Simulation summary

compound, space group, functional, magnetic moment [μB/atom]
ordered Sn0.125Ge0.875P2, "P2/m, monoclinic", r²SCAN, 0.00
Hf2B, C2/m, r²SCAN, 0.00
Y3Ni3Fe2O12 (yttrium nickel iron oxide), "Ia-3d, cubic", r2SCAN+U, 0.05
Ti5Fe2C5Sb, "P4/mmm, tetragonal", PBEsol, 0.00
LaTiSbS6, "P6322, hexagonal", r2SCAN+rVV10, 0.00
LaMnFeCrN4, Pmm2, r²SCAN, 0.00
Sc2IrO5 (scandium iridium oxide), "P1, triclinic", r²SCAN, 0.02
CoZr2Ta2N6 (cobalt zirconium tantalum nitride), "Pmmn, orthorhombic", r²SCAN, 0.00